Simulation summary

| crystal | case | functional | remark | result |
|---|---|---|---|---|
| interstitial N at the metastable form of the coincidence interface of Al-terminated θ-CuAl2(001) with Ta-terminated WC-type TaN(0001) | one impurity atom per 1.08 nm², near-coincidence match of 3:15 surface cells, in-plane rotation 15°, misfit accommodated by straining TaN 0.1% and -3.7% | r2SCAN meta-GGA | not checked against measurements; an idealized interface, with no sites tried inside the TaN; the clean interface may be only metastable; the host has moments that may be an artifact; the conductor would break within itself first; the fracture surfaces are metastable | surface segregation energy of an interstitial solute from bulk CuAl2 onto the TaN fracture surface (< 0 when bound) -1.34 eV |
| interstitial O at the coincidence interface of Al-terminated θ-CuAl2(001) with Ti(0001) | one solute atom per 1.08 nm², matched at 3:15 surface cells, rotated by 15°, Ti strained by 0.1% and -3.6% | r2SCAN meta-GGA | not checked against measurements; an idealized interface, with no sites tried inside the Ti; the partner has distorted; the host has moments that may be an artifact; the interface was relaxed in a higher electronic state; the fracture surfaces are metastable; the conductor would break within itself first | free-surface segregation energy from an interstitial site in bulk CuAl2 (negative if bound) (solute on the Ti fracture surface) -2.33 eV |
| interstitial C at the coincidence interface of Al-terminated θ-CuAl2(001) with O-terminated α-quartz SiO2(0001) | one impurity atom per 1.08 nm², near-coincidence match of 3:5 surface cells, in-plane rotation 15°, misfit accommodated by straining SiO2 3.5% and -0.4% | r2SCAN meta-GGA | not checked against measurements; an idealized interface, with no sites tried inside the SiO2; the partner has distorted; the conductor would break within itself first; the fracture surfaces are metastable; the bare oxygen-rich face may have a lower form | E_seg^FS, interstitial solute from bulk CuAl2 to the CuAl2 fracture surface (negative = bound) -0.18 eV |
| interstitial B at the coincidence interface of Al-terminated θ-CuAl2(001) with TiN(001) | one solute atom per 0.72 nm², matched at 1:4 surface cells, rotated by 0°, TiN strained by 0.3% and 0.3% | r2SCAN meta-GGA | not checked against measurements; an idealized interface, with no sites tried inside the TiN | surface segregation energy of an interstitial solute from bulk CuAl2 onto the TiN fracture surface (< 0 when bound) 0.47 eV |